crystal, case, method, remark, result
silyl-transfer reaction ZrF₄ + SiH₄ → Zr(SiH₃)F₃ + HF in the gas phase, -, transition-state theory with Eckart tunneling on PW6B95-D3(BJ)//ωB97X-D3(BJ), not checked against measurements, log₁₀ of the rate coefficient in cm³ molecule⁻¹ s⁻¹ at 100 °C in the high-pressure limit -40.5; log₁₀ of the rate coefficient in cm³ molecule⁻¹ s⁻¹ at 200 °C in the high-pressure limit -34.4; log₁₀ of the rate coefficient in cm³ molecule⁻¹ s⁻¹ at 300 °C in the high-pressure limit -30.5; log₁₀ of the rate coefficient in cm³ molecule⁻¹ s⁻¹ at 400 °C in the high-pressure limit -27.6
gas-phase abstraction Ru(cymene)(chd) + OH → Ru(cyclo[C(C(CH3)2)CHCHC(CH3)CHCH])(chd) + H2O, "chd: 1,3-cyclohexadiene, cymene: p-cymene", transition-state theory with Eckart tunneling on r2SCAN-D4//ωB97X-D3(BJ), "not checked against measurements; overstated, as the saddle lies below the reactants", log₁₀ of the rate coefficient in cm³ molecule⁻¹ s⁻¹ at 100 °C in the high-pressure limit -9.3; log₁₀ of the rate coefficient in cm³ molecule⁻¹ s⁻¹ at 200 °C in the high-pressure limit -9.2; log₁₀ of the rate coefficient in cm³ molecule⁻¹ s⁻¹ at 300 °C in the high-pressure limit -9.2; log₁₀ of the rate coefficient in cm³ molecule⁻¹ s⁻¹ at 400 °C in the high-pressure limit -9.1
the gas-phase protolysis GeCl4 + HI → GeCl3I + HCl, -, transition-state theory with Eckart tunneling on PBE0-D3(BJ)//ωB97X-D3(BJ), the same calculation in ωB97M-V missed its lab check on rates, log₁₀ of the rate coefficient in cm³ molecule⁻¹ s⁻¹ at 100 °C in the high-pressure limit -29.7; log₁₀ of the rate coefficient in cm³ molecule⁻¹ s⁻¹ at 200 °C in the high-pressure limit -26.1; log₁₀ of the rate coefficient in cm³ molecule⁻¹ s⁻¹ at 300 °C in the high-pressure limit -23.7; log₁₀ of the rate coefficient in cm³ molecule⁻¹ s⁻¹ at 400 °C in the high-pressure limit -22.0
oxygen-transfer redox reaction CuCl(g) + N₂O(g) → CuOCl(g) + N₂(g), -, transition-state theory with Eckart tunneling on PW6B95-D3(BJ)//ωB97X-D3(BJ), "the same calculation in ωB97M-V missed its lab check on rates; spin-contaminated; needs a change of spin, so may be far slower", base-10 logarithm of the bimolecular rate constant in cm³ molecule⁻¹ s⁻¹ for the singlet path at 100 °C in the high-pressure limit -25.9; base-10 logarithm of the bimolecular rate constant in cm³ molecule⁻¹ s⁻¹ for the singlet path at 200 °C in the high-pressure limit -23.0; base-10 logarithm of the bimolecular rate constant in cm³ molecule⁻¹ s⁻¹ for the singlet path at 300 °C in the high-pressure limit -21.0; base-10 logarithm of the bimolecular rate constant in cm³ molecule⁻¹ s⁻¹ for the singlet path at 400 °C in the high-pressure limit -19.6
reaction of PtCl₂(CO)₂ with CH₃OH to form Pt(CH₃O)Cl(CO)₂ and HCl in the gas phase, -, transition-state theory with Eckart tunneling on ωB97M-V//ωB97X-D3(BJ), this method missed its lab check on rates; one step's saddle wasn't found in DFT, log₁₀ of the rate coefficient in cm³ molecule⁻¹ s⁻¹ at 100 °C in the high-pressure limit -27.0; log₁₀ of the rate coefficient in cm³ molecule⁻¹ s⁻¹ at 200 °C in the high-pressure limit -24.3; log₁₀ of the rate coefficient in cm³ molecule⁻¹ s⁻¹ at 300 °C in the high-pressure limit -22.5; log₁₀ of the rate coefficient in cm³ molecule⁻¹ s⁻¹ at 400 °C in the high-pressure limit -21.3
metathesis reaction NbF₅ + SiH₂I₂ → NbF₄I + SiH₂FI in the gas phase, -, transition-state theory with Eckart tunneling on r2SCAN-D4//ωB97X-D3(BJ), not checked against measurements, log₁₀ of the rate coefficient in cm³ molecule⁻¹ s⁻¹ at 100 °C in the high-pressure limit -21.9; log₁₀ of the rate coefficient in cm³ molecule⁻¹ s⁻¹ at 200 °C in the high-pressure limit -20.4; log₁₀ of the rate coefficient in cm³ molecule⁻¹ s⁻¹ at 300 °C in the high-pressure limit -19.4; log₁₀ of the rate coefficient in cm³ molecule⁻¹ s⁻¹ at 400 °C in the high-pressure limit -18.7
the gas-phase addition MoO2(acac)2 + H2O → MoO(acac)2(OH)2, acac: acetylacetonate, transition-state theory with Eckart tunneling on PBE0-D3(BJ)//ωB97X-D3(BJ), not checked against measurements; may be far slower at low pressure, log₁₀ of the rate coefficient in cm³ molecule⁻¹ s⁻¹ at 100 °C in the high-pressure limit -29.4; log₁₀ of the rate coefficient in cm³ molecule⁻¹ s⁻¹ at 200 °C in the high-pressure limit -26.3; log₁₀ of the rate coefficient in cm³ molecule⁻¹ s⁻¹ at 300 °C in the high-pressure limit -24.1; log₁₀ of the rate coefficient in cm³ molecule⁻¹ s⁻¹ at 400 °C in the high-pressure limit -22.6
gas-phase reaction MoOCl4 + Si(OH)(OSiH3)3 → MoO(OSi(OSiH3)3)Cl3 + HCl, second reactant: a molecular model of a lone silanol; surface modeled: silica, transition-state theory with Eckart tunneling on ωB97M-V//ωB97X-D3(BJ), not checked against measurements, log₁₀ of the rate coefficient in cm³ molecule⁻¹ s⁻¹ at 100 °C in the high-pressure limit -17.7; log₁₀ of the rate coefficient in cm³ molecule⁻¹ s⁻¹ at 200 °C in the high-pressure limit -17.5; log₁₀ of the rate coefficient in cm³ molecule⁻¹ s⁻¹ at 300 °C in the high-pressure limit -17.4; log₁₀ of the rate coefficient in cm³ molecule⁻¹ s⁻¹ at 400 °C in the high-pressure limit -17.2